Computed values

r2SCAN+rVV10 gives the reaction Ge-Se + H2O → Ge-OH + H-Se of one molecule with one Ge-Se bond in GeSe (amorphous) (at one 2.4 Å bond picked for a low product, with the attacked Ge bonded to 4 Se, and the leaving Se to 2 Ge at an angle of 94° to the bond, in the product) (remark: a learned potential made the glass) a leaving-group distance d(Ge–Se_lg) at the attacked Ge of 4.02 Å, a Ge–O distance (attacked atom to the molecule's O) of 1.78 Å, a distance between the O of the molecule and the transferred H of 3.60 Å and a distance between the leaving Se and the transferred H of 1.50 Å.